Computed values

Calculations on the (001) facet of MgCu₃ (space group Pmmn, no. 59) with RPBE yield an adsorption energy of C by RPBE of 3.29 eV, an adsorption energy of CO by RPBE of -0.54 eV and an adsorption energy of C less that of CO by RPBE of 3.84 eV. With HSE06, we obtain for fourfold-coordinated vacancy next to Sc and Al in polar HfO₂ at Δμ(O) = −2 eV a depth of the first electron of 1.52 eV, a relaxation energy of the first electron of 1.25 eV, a correlation energy U of 0.334 eV and a binding energy of 1.80 eV. With VASP (PBE), we obtain for the TiN metal gate on 2.1 nm HfO₂ over 0.5 nm SiO₂ (cap plane: 1 Y, oxygen plane: 3 N, contact plane: 4 Mo) a threshold voltage of 0.491 V, a log10 of the gate leakage of -5.08 A/cm², a channel charge of 3.40 10¹²/cm² and an effective work function of 4.69 eV. With PBE, we obtain for the (101) facet of Th₂Ga (space group I4/mcm, no. 140) a work function of 3.16 eV. With PBEsol, we obtain for tribarium silicate (Ba₃SiO₅) (space group I4/mcm, no. 140) a net moment of 0.00 μB/atom. Calculations on ⅔ F + ⅓ CN on Si(111) at +2% strain with VASP (HSE06) yield an ionisation potential of 8.04 eV. Calculations on SmThNF4 (space group R-3m) with PBEsol yield a density of 8.30 g/cm³. With r²SCAN, we obtain for ZnBeS₂ (space group Pmc2₁, no. 26) a density of 3.41 g/cm³, an energy above competing phases of 26 meV/atom and a cohesive energy of 3.87 eV/atom. Calculations on Li4SnSe4 (space group Pnma) with r²SCAN+rVV10 yield a density of 3.78 g/cm³, an energy above competing phases of -2 meV/atom and a cohesive energy of 3.41 eV/atom. Experiment gives Li4SnSe4 (Pnma) a density of 3.791 g/cm³ (orthorhombic, single crystal, calculated from X-ray cell). With r²SCAN+rVV10, we obtain for 3R-tantalum carbosulfide (space group R3̄m, no. 166) a barrier to sliding of 1.65 meV/Å² and a barrier to sliding, at the harder gap if there are two of 1.65 meV/Å². Calculations on Be-doped GaSb (10^18.85 cm⁻³) grown at 550 °C with an anion share of 0.5 with HSE (33% exact exchange) defect energies in mass action (remark: in holes, at the solubility limit) yield a log10 of the doping limit per cm³ of 19.61. With r²SCAN, we obtain for BaSbO2Cl (space group Cmcm) a binding energy of a hydrogen-like donor of 167.21 meV, an orbital radius of a hydrogen-like donor of 4.5 Å and a static permittivity that screens a point charge of 10.4.